Q: What does r2SCAN+U give for manganese(II) sulfate (MnSO4) (Cmcm, #63)?
A: The volumetric mass density is 3.44 g/cm^3 and the energy relative to the most stable decomposition products is -130 meV per atom.
Experiment gives it a density of 3.47 g/cm³ (α, X-ray density, from lattice constants).

Q: What does r²SCAN give for LaOSe (P21/c, #14)?
A: The volumetric mass density is 5.90 g/cm^3, the energy relative to the most stable decomposition products is 89 meV per atom and the cohesive energy per atom is 5.88 eV atom⁻¹.

Task: estimate the r²SCAN result for ZrSnO4 (Cmmm).
Answer: volumetric mass density 6.06 g/cm^3, energy relative to the most stable decomposition products 41 meV per atom and cohesive energy per atom 6.15 eV atom⁻¹

Q: What does r2SCAN+U give for TiV2O7 (titanium vanadium oxide) (P-1, #2)?
A: The cell volume per atom is 18.1 Å³/atom.

Q: What does r2SCAN+rVV10 give for BiIn4Te3 (bismuth indium telluride) (Pm-3m, #221)?
A: The computed Eg is 0.00 eV.

Task: estimate the optB86b-vdW result for the Rh-Bi compound RhBi2 (P-1, #2).
Answer: volumetric mass density 11.31 g/cm^3, energy relative to the most stable decomposition products -56 meV per atom and Fermi-level density of states 0.24 per eV per atom
As measured, RhBi2 (β) has a density of 11.4 g/cm³ (X-ray).

Task: estimate the r²SCAN result for ordered Sr0.5Ca0.5TiPd2Sb2 (I-4, #82).
Answer: cell volume per atom 22.3 Å³/atom

Q: What does Slack's formula on r2SCAN's elastic constants give for Cs6K4Pd3Pt2C10 (Cm, #8)?
A: The κL (Slack, 300 K) is 0.2 W/mK.

Q: What does r²SCAN give for NaCaLaZn3O6 (P212121, #19)?
A: The formation energy from the elements is -2.28 eV atom⁻¹.

Task: estimate the r²SCAN result for CuTa3O8 (copper tantalum oxide) (P-62m, #189).
Answer: cell volume per atom 11.2 Å³/atom

Q: What does HSE give for LiBePS4 (I-4, #82)?
A: The computed Eg^dir is 4.10 eV.

Q: What does r²SCAN give for chalcopyrite zinc silicon phosphide?
A: The computed Eg is 1.55 eV.
Measurements on it find a band gap of 2.05 eV (chalcopyrite, single crystal, 298 K, approximate value).

Q: What does r2SCAN+rVV10 give for ordered Sn0.2Ge0.8Te (R3m, #160)?
A: The bulk modulus B0 is 37 GPa.

Task: estimate the DFT-LDA result for the (107) surface plane of Sc-Mg-Zn compound Sc6Mg2Zn (I4/mmm, #139).
Answer: surface formation energy 1.32 J/m²

Q: What does r²SCAN give for ε-Cu15Si4?
A: The magnetization M is 0.00 μB per atom.

Task: estimate the Boltzmann equation in r2SCAN result for kyanite (Al2SiO5).
Answer: r2SCAN BTE coherent share of κ_lat at 600 K 13.84 %, ratio of κL in the most conductive direction to that in the least conductive at 600 K (Boltzmann transport, r²SCAN) 1.26, lattice thermal conductivity along the least conductive direction at 600 K (BTE, r2SCAN) 9.71 W/mK, average frequency-normalised phonon linewidth at 600 K (Boltzmann transport, r2SCAN) 1.89 % and isotropic average of the lattice thermal conductivity at 600 K at the r2SCAN level 10.7 W/mK

Q: What does DD-RSH-CAM with spin-orbit coupling give for KTaO3 (Pm-3m)?
A: The computed Eg is 4.45 eV.
Experiment gives KTaO3 (Pm-3m) a band gap of 3.5 eV (perovskite, approximate).

Q: What does r²SCAN give for MnSiB (I4mm, #107)?
A: The volumetric mass density is 5.77 g/cm^3, the energy relative to the most stable decomposition products is 227 meV per atom and the cohesive energy per atom is 4.78 eV atom⁻¹.

Task: estimate the r²SCAN result for ZnAlSiAsTe3(111) surface (Cm, #8).
Answer: surface formation energy 0.42 J/m²

Q: What does GW (G0W0 from r2SCAN) give for AlSiCN (P3m1, #156)?
A: The computed Eg is 4.92 eV.

Task: estimate the r²SCAN result for the (010) surface of GdMnNi2Cu2 (Cmmm).
Answer: surface formation energy 1.74 J/m²

Q: What does r2SCAN with independent particles and HSE06's gap, at long wavelengths give for Mg2AsI6Br (P-1, #2)?
A: The independent-particle birefringence Δn in the long-wavelength limit is 0.150 and the long-wavelength refractive index (IPA) is 2.21.

Q: What does HSE give for (NO2)MoOF5 (Cm, #8)?
A: The computed Eg is 5.29 eV.

Task: estimate the r²SCAN result for Cs6NiAs2 (cesium nickel arsenide) (Cmcm, #63).
Answer: maximum local magnetic moment 0.09 Bohr magnetons, magnetization 0.00 T and abs(P(EF)) 0.00 %

Task: estimate the r²SCAN result for elemental silver (Ag) (Pnnm, #58).
Answer: magnetization M 0.00 μB per atom

Q: What does AMSET (on r2SCAN's bands) give for ordered InSe0.25S0.75 (P63/mmc, #194) (wavelength: 405, thickness: 500, diameter: 20, bias: 1.2, gap: HSE06, bands: semilocal)?
A: The photodiode electron mobility μn is 414.1 cm2/V·s and the photodiode hole mobility μh is 77.2 cm2/V·s.

Task: estimate the r2SCAN+U result for calcite-type chromium(III) borate (temperature: 300, grain: 20).
Answer: Γ_4ph/Γ_total of heat-carrying phonons at 300 K (r2SCAN+U, BTE) 2.8 % and MFP above which phonons contribute half of κL at 300 K from the Boltzmann transport equation with r²SCAN+U 73.8 nm

Q: What does r2SCAN+rVV10 give for Pb2Bi7Se (lead bismuth selenide) (R3m, #160)?
A: The second-highest principal plasma energy divided by the highest is 1, the solar absorptance of a flat surface is 29 %, the visible light transmittance of a film 10 nm thick is 14 %, the −ε′/ε″ (633 nm) is 0.53, the 633 nm reflectivity is 74 % and the variation of reflectance R with polarisation at 633 nm is 1 points.

Task: estimate the r²SCAN result for the (210) surface plane of Ru-Hf-Ga compound Ru2HfGa (Fm-3m, #225).
Answer: work function Φ 4.00 eV

Task: estimate the r2SCAN+U result for Rb4Cu6O5 (P63/m).
Answer: cell volume per atom 19.8 Å³/atom

Task: estimate the r²SCAN result for NbMoN2 (niobium molybdenum nitride) (P-6m2, #187).
Answer: bulk modulus B0 349 GPa

Task: estimate the r²SCAN result for Sc4As3Te (P63/mmc, #194).
Answer: cell volume per atom 21.6 Å³/atom